Simulation summary

With r²SCAN+SOC, we obtain for neutral $\mathrm{Va_{Y}}$ in Y$_2$Au$_2$In intermetallic (P4/mbm) (30-atom cell) a DOS within ~0.4 eV of E$_F$ of 0.569 states/eV per atom.
With r²SCAN+rVV10, we obtain for an atomically thin sheet of InGa$_5$TeSe$_5$ (Cm) (2 layers) (remark: doubtful) a valence band maximum below the vacuum level of 5.56 eV.
Calculations on La substituting for Y in Mg3Y3CuSi2 (P-62m) (1 in 9) with r²SCAN yield a DOS within ~0.4 eV of E$_F$ of 0.339 states/eV per atom.
Calculations on $\mathrm{Ga_{Ge}}$ in Li$_2$BaGeO$_4$ (I$\bar{4}$2m) (12.5% Ga) with r²SCAN yield a total spin magnetic moment of the cell of 1 Bohr magnetons and a largest atomic spin magnetic moment of 0.166 Bohr magnetons.
With SevenNet-l3i5 (machine-learned potential), we obtain for $\mathrm{Zr_{Hf}}$ (next to 2 C and 4 N) in Hf$_3$CN$_2$ (P4/mmm) (1 in 24) an energy of substitution of 0.18 eV.
Calculations on neutral $\mathrm{Va_{Ti}}$ in TiPd$_2$Zn$_3$ intermetallic (P4mm) (24-atom cell) with GGA-PBEsol yield a DOS within ~0.4 eV of E$_F$ of 0.575 states/eV per atom, a total spin magnetic moment of the cell of 0.000 Bohr magnetons and a largest atomic spin magnetic moment of 0.000 Bohr magnetons.
Calculations on neutral $\mathrm{As_{In}}$ (site 2 of 6) in ordered In$_{1.5}$Al$_{0.5}$NAs (Pm) (32-atom cell) with LDA yield a DOS within ~0.4 eV of E$_F$ of 0.110 states/eV per atom.
Calculations on Cs$_2$CaCl$_2$IBr (Cmcm) with PET-OMAD-S (machine-learned potential) yield a heat of formation of -2.11 eV atom⁻¹.